rutile HfO$_{2}$ (001) (thickness t = 6.4 Å) was studied in GGA-PBEsol, where its avg. NN distance r$_{NN}$ equals 1.947 angstrom, its z$_{max}$ − z$_{min}$ of the slab's atomic positions equals 4.951 angstrom and its closest atom–atom distance equals 1.924 angstrom.
Within GGA-PBEsol, orthorhombic Mo$_{2}$Pt$_{3}$Pd (110) (space group Pmm2, orthorhombic) (thickness t = 4.5 Å) is found to have an avg. NN distance r$_{NN}$ of 2.578 angstrom, a z$_{max}$ − z$_{min}$ of the slab's atomic positions of 2.353 angstrom and a closest atom–atom distance of 2.418 angstrom.
Within GGA-PBEsol, a (110)-oriented film of Li (≈10 Å thick, Li → Na substitution at the outermost Li sites) is found to have an avg. NN distance r$_{NN}$ of 2.947 angstrom, a height difference Δz between the highest and lowest atoms of 7.889 angstrom and a shortest interatomic distance between a substituted site and the remainder of the film of 3.255 angstrom.
Within GGA-PBEsol, hexagonal LiBaBi (11$\bar{2}$0) (space group P$\bar{6}$m2, hexagonal) (thickness t = 9.7 Å) is found to have an avg. NN distance r$_{NN}$ of 2.953 angstrom, a z$_{max}$ − z$_{min}$ of the slab's atomic positions of 7.176 angstrom and a closest atom–atom distance of 2.651 angstrom.
trigonal CdAs$_{2}$O$_{6}$ (11$\bar{2}$0) (space group P$\bar{3}$1m, trigonal) (thickness t = 9.8 Å) was studied in GGA-PBEsol, where its avg. NN distance r$_{NN}$ equals 1.840 angstrom, its z$_{max}$ − z$_{min}$ of the slab's atomic positions equals 9.293 angstrom and its closest atom–atom distance equals 1.680 angstrom.
tetragonal CuBiOTe (100) (space group P4/nmm, tetragonal) (thickness t = 6.1 Å) was studied in GGA-PBE, where its avg. NN distance r$_{NN}$ equals 2.386 angstrom, its z$_{max}$ − z$_{min}$ of the slab's atomic positions equals 4.550 angstrom and its closest atom–atom distance equals 2.172 angstrom.
Within GGA-PBE, tetragonal LaAlO$_{3}$ (100) (space group I4/mcm, tetragonal) (thickness t = 5.4 Å) is found to have an avg. NN distance r$_{NN}$ of 1.961 angstrom, a z$_{max}$ − z$_{min}$ of the slab's atomic positions of 4.630 angstrom and a closest atom–atom distance of 1.819 angstrom.
cubic LiI (110) (space group Fm$\bar{3}$m, cubic) (thickness t = 10.5 Å) was studied in GGA-PBEsol, where its avg. NN distance r$_{NN}$ equals 2.834 angstrom, its z$_{max}$ − z$_{min}$ of the slab's atomic positions equals 8.483 angstrom and its closest atom–atom distance equals 2.748 angstrom.
orthorhombic CoFe (001) (space group Imma, orthorhombic) (thickness t = 16.1 Å) was studied in GGA-PBE, where its avg. NN distance r$_{NN}$ equals 2.435 angstrom, its z$_{max}$ − z$_{min}$ of the slab's atomic positions equals 14.17 angstrom and its closest atom–atom distance equals 2.377 angstrom.
Within GGA-PBEsol, the (100) surface of In3NAs2 (space group Imm2) (6.0 Å film) is found to have an avg. NN distance r$_{NN}$ of 2.295 angstrom, a z$_{max}$ − z$_{min}$ of the slab's atomic positions of 4.795 angstrom and a closest atom–atom distance of 2.075 angstrom.
rock salt ScN (001) (thickness t = 11.2 Å) was studied in GGA-PBEsol, where its avg. NN distance r$_{NN}$ equals 2.184 angstrom, its z$_{max}$ − z$_{min}$ of the slab's atomic positions equals 8.828 angstrom and its closest atom–atom distance equals 2.162 angstrom.
Within GGA-PBEsol, a 2D sheet of Zr$_{4}$Se$_{4}$Te$_{3}$S is found to have an avg. NN distance r$_{NN}$ of 2.677 angstrom, a height difference Δz between the highest and lowest atoms of 3.440 angstrom, an a of 7.552 angstrom and an average distance from Zr to its 6 nearest neighbors of 2.739 angstrom.
trigonal CaGaAl$_{2}$As (11$\bar{2}$0) (space group P3m1, trigonal) (thickness t = 8.5 Å) was studied in GGA-PBE, where its avg. NN distance r$_{NN}$ equals 2.657 angstrom, its z$_{max}$ − z$_{min}$ of the slab's atomic positions equals 7.208 angstrom and its closest atom–atom distance equals 2.541 angstrom.
Within GGA-PBE, the (11-20) surface of CdZnTe2 (space group P3m1) (11.3 Å film) is found to have an avg. NN distance r$_{NN}$ of 2.707 angstrom, a z$_{max}$ − z$_{min}$ of the slab's atomic positions of 9.793 angstrom and a closest atom–atom distance of 2.590 angstrom.
Within GGA-PBEsol, the (11-20) surface of PbGeCSi (space group R3m) (5.7 Å film) is found to have an avg. NN distance r$_{NN}$ of 2.074 angstrom, a z$_{max}$ − z$_{min}$ of the slab's atomic positions of 4.662 angstrom and a closest atom–atom distance of 1.761 angstrom.
Within GGA-PBE, orthorhombic Ta$_{2}$O$_{5}$ (010) (space group Pmmn, orthorhombic) (thickness t = 19.7 Å) is found to have an avg. NN distance r$_{NN}$ of 1.929 angstrom, a z$_{max}$ − z$_{min}$ of the slab's atomic positions of 17.63 angstrom and a closest atom–atom distance of 1.889 angstrom.